r2SCAN meta-GGA predicts that SrCaZnF6 (P-31c, no. 163) has a strongest infrared line of 325 cm-1, a strongest infrared line's intensity of 1108 km/mol, a total infrared intensity of 2095 km/mol and a highest polar longitudinal frequency of 471 cm-1.